{"formula": "Rh4MgYSb2", "sg": "R-3m, rhombohedral", "xc": "r2SCAN", "volume-normalised absorption cross-section of a small spherical particle in water over 400–700 nm [μm²/μm³]": 19, "volume-normalised absorption cross-section of a small spherical particle in water over 700–1350 nm [μm²/μm³]": 6.7}